substitutional Hf_Ti at the 180° domain boundary on (100) in tetragonal PbTiO3, pseudomorphic to SrTiO3, q = 0, defect coordinates (0.5, 0.5, 0.5) referred to the non-polar parent structure, defect coverage of one per 65 Å² of wall by r2SCAN+rVV10 → shortest bond length of Hf at its most favorable position at the domain wall 2.02 Å, Bader charge of Hf at its most stable site at the domain wall 2.68 e, shortest Hf bond length in the preferred domain 1.96 Å, QTAIM (Bader) net charge of Hf in its favored domain 2.66 e
Mg_Ga–Hf_Ga defect pair at the (10-10) 180° domain wall in wurtzite GaN, IDB* (zigzag) domain wall, defect charge 0, positions (0.333, 0.667, 0) and (-0.333, 0.333, -0.5) in units of the non-polar parent lattice vectors, 99 Å² of wall per defect by r2SCAN+rVV10 → shortest Hf bond length in the preferred domain 2.01 Å, QTAIM (Bader) net charge of Hf in its favored domain 2.33 e
Hf-for-Zr substitution at the (100)-plane 180° ferroelectric domain wall in o-phase (Pca2_1) ZrO2, with the tetragonal pattern reversed and the polar layers in register, charge 0, defect at (0, 0, 0) of the non-polar parent's cell, one defect per 51 Å² of wall by r2SCAN+rVV10 → shortest bond length of Hf at its most favorable position at the domain wall 2.04 Å, Bader charge of Hf at its most stable site at the domain wall 2.73 e, shortest Hf bond length in the preferred domain 2.03 Å, QTAIM (Bader) net charge of Hf in its favored domain 2.73 e
Mg_Al–Hf_Al defect pair at the (11-20) 180° domain wall in wurtzite AlN, armchair wall between inversion domains, defect charge 0, coordinates (0.333, 0.667, 0) and (-0.333, 0.333, -0.5) referred to the nonpolar parent cell, one complex in 107 Å² of wall by r2SCAN+rVV10 → shortest Hf bond length in the preferred domain 2.00 Å, QTAIM (Bader) net charge of Hf in its favored domain 2.33 e